First-principles data

Q: What does HSE06-D3(BJ)//r2SCAN+rVV10 give for the reaction Hf(tfac)* + F* + Htfac(g) → Hf(tfac)2* + HF(g) (tfac = trifluoroacetylacetonate) at a top Hf atom (originally bonded to 6 F; already out on the surface, 6.3 Å from its lattice site) on fluorinated (1̄11) surface of monoclinic HfO₂ with 18.3 F atoms per nm² (1.31 nm² cell of a rebuilt version of the surface) (remark: not checked against measurements; crowded by its periodic images; the surface has many rebuilt forms, and lower ones may exist; the surface is metastable, as it has a lower form)?
A: The reaction energy of the ligand's uptake is -0.65 eV.